Mg₂PtSb [Fm-3m, #225]
functional: r²SCAN
density: 7.99 g/cm³
cohesive energy: 3.32 eV atom⁻¹
electronic density of states at the Fermi level N(E_F): 0.301 per eV per atom

ErGa₂ [Imma, #74]
functional: a learned potential, quasi-harmonic to first order, on a structure that the potential relaxed and DFT didn't
α_c (300 K, MLIP): 13.6 ppm/°C